[HISS] c-elemental silicon, Na_i–Zn_Si complex, net spin 1 μB at charge 0 and 0 μB at charge -1 (remark: such barriers missed their lab check, and real ones can be far lower): Marcus barrier for conduction-band electron capture by the 0 charge state = 0.44 eV, E_b (Marcus), hole capture, q = -1 = 0.03 eV
[r²SCAN] ordered Hf0.5Zr0.5O2 [Pc], Au_Hf center, net spin 1 μB at charge 0 and 0 μB at charge -1 (remark: such barriers missed their lab check, and real ones can be far lower): Marcus barrier for conduction-band electron capture by the 0 charge state = 1.69 eV